{"compound": "GdOH", "space_group": "P4/nmm, no. 129", "method": "PBEsol+SOC", "me* [m₀]": 0.37}
{"compound": "Hf2SnSSe5", "space_group": "P3m1", "method": "vdW-DF2", "me* [m₀]": 0.55}
{"compound": "BaMgAsBr", "space_group": "P4/nmm, no. 129", "method": "vdW-DF-cx", "me* [m₀]": 0.32}
{"compound": "NaAgTe", "space_group": "P6_3/mmc, no. 194", "method": "DFT (r2SCAN)", "me* [m₀]": 0.09}